First-principles data

Q: What does r²SCAN give for FeLiCsS₂ (space group Cmme, #67)?
A: The convex hull distance ΔE_hull is 0.0 meV per atom, the cohesive energy (E_coh) is 3.78 eV per atom and the calculated density is 3.69 g/cm³.

Task: estimate the r²SCAN+U result for PaMnGe₂O₈ (space group I4̄m2, #119).
Answer: Ge 4s orbital occupancy per atom 0.6, band center ε_4s − EF of occupied Ge states -7.00 eV, Ge 4p orbital occupancy per atom 0.9, band center ε_4p − EF of occupied Ge states -3.89 eV, O 2p orbital occupancy per atom 4.9 and band center ε_2p − EF of occupied O states -2.22 eV